{"formula": "(010) Sr3Cu2O5 surface", "sg": "Immm, No. 71", "case": "d_slab = 3.9 Å", "xc": "r²SCAN", "specific surface energy [J m-2]": 1.11}
{"formula": "MgY2GeO6", "sg": "R-3, No. 148", "xc": "PBEsol", "theoretical bandgap [eV]": 4.91}
{"formula": "Zr2RhPt3Si4", "sg": "P-4m2, No. 115", "case": "neutral rhodium-site vacancy (V_Rh), 40-atom cell, μi = μi(pure element)", "xc": "PET-OMat-S (machine-learned potential)", "formation energy E_f [eV]": 2.00}
{"formula": "NbVMn2", "sg": "P4/mmm", "xc": "r²SCAN", "formation energy per atom [eV atom⁻¹]": -0.03}